Computed values

When Au incorporated on the Cu sublattice (Au_Cu) in intermetallic PtCuZn₃ (#15) (1-in-6 replacement) is calculated with GGA-PBEsol, the substitutional energy is -0.09 eV. We ran GAM on Ca substituting for Mg in Mg2MnO3 (C2/m) (1 in 8) (remark: doubtful: it includes the strain energy of another functional's geometry) and found that its substitutional energy is 0.03 eV. We ran HSE on Sb substituting for Bi (site 2 of 2) in SrBi2ZrO6 (R3) (1 in 8) and found that its substitutional energy is -0.58 eV. When Sb incorporated on the As sublattice (Sb_As) (next to 1 As and 3 Pd) in iridium palladium arsenide (IrPd₃As₈) (#148) (1-in-16 replacement) is calculated with r²SCAN, the substitutional energy is 0.24 eV. We ran r²SCAN on Cu incorporated on the Co sublattice (Cu_Co) in cobalt gallium germanide (CoGaGe) (#129) (1-in-8 replacement) (remark: doubtful) and found that its substitutional energy is 0.75 eV. When Ca substituting for Zr in c-Zr3N4 (I-43d) (1 in 12) is calculated with GGA-PBEsol (remark: doubtful), the substitutional energy is 3.88 eV. We ran r²SCAN on Ca incorporated on the Rb sublattice (Ca_Rb) in RbI₃ (rubidium triiodide) (#62) (1-in-8 replacement) and found that its substitutional energy is -0.55 eV. When W incorporated on the Zr sublattice (W_Zr) (site 3 of 3) in hafnium zirconium phosphide (HfZr₅P₆) (#12) (1-in-15 replacement) is calculated with GGA-PBEsol, the substitutional energy is 3.52 eV.